First-principles data

[r²SCAN+rVV10] slab model of the monoclinic Hf0.5Zr0.5O2 (111) surface (P21/c, free-standing, 6 cation layers), Hf and Zr in alternate planes, bare, doped with 1 Ti for Hf per 49 Å² cell, dopants in the second cation layer (remark: this method missed its lab check): energy of Ti segregation from the film's central layers (negative if exothermic) = -0.158 eV per Ti